Calculated properties

formula, space group, method, result, experiment
Zn3O2, P3m1, r2SCAN, formation enthalpy -1.16 eV atom⁻¹, -
(112)-oriented YPd15Sn4 surface, P4/mmm, r2SCAN, γ_surf 1.47 J m⁻², -
La2PtO5, C2/c, r2SCAN, formation enthalpy -2.55 eV atom⁻¹, -
Tm4B3C4, P-1, r2SCAN, mass per unit volume 8.83 g/cc; energy above the convex hull of competing phases -14 meV atom⁻¹; DOS at the Fermi level 0.16 per eV per atom, -
BaAgAs, P6_3/mmc, HSEsol, calculated minimum direct energy gap 0.67 eV; calculated Eg^SOC 0.60 eV; mass per unit volume 6.60 g/cc; energy above the convex hull of competing phases -100 meV atom⁻¹, -
Ge3Se4, P-3, r2SCAN, formation enthalpy -0.27 eV atom⁻¹, -
Nb2Te5, P-3m1, r2SCAN+rVV10, magnetic moment per atom 0.00 μ_B/atom, -
Hf3Tc4Zn, Im-3m, r2SCAN, formation enthalpy -0.27 eV atom⁻¹, -
Zn2OSe, P21, r2SCAN+rVV10, formation enthalpy -1.20 eV atom⁻¹, -
NaY3Fe4Sn12, Pm-3n, r2SCAN, maximum local magnetic moment 2.32 Bohr magnetons; μ0M 0.00 T; absolute spin polarisation at the Fermi level 0.00 %; ferromagnetic stabilization energy relative to the lowest competing magnetic order -88 meV per magnetic atom, -
Y5B2, P2_1/c, r2SCAN, formation enthalpy -0.25 eV atom⁻¹, -
Ta5B3, Cmcm, r2SCAN, formation enthalpy -0.68 eV atom⁻¹, -
Al4SiO8, P21/c, HSE06, calculated energy band gap 7.47 eV, "Al4SiO8 (mullite, Pbam): band gap = 7.7 eV (single crystal, electron energy loss)"
(10-12)-oriented tungsten tetraboride surface, P6_3/mmc, r2SCAN, γ_surf 3.40 J m⁻², -
Mn4SiSe2, I4/mmm, HSE06, calculated minimum direct energy gap 1.48 eV, -
Ca4MgNiSi2, I4/mcm, r2SCAN, formation enthalpy -0.35 eV atom⁻¹, -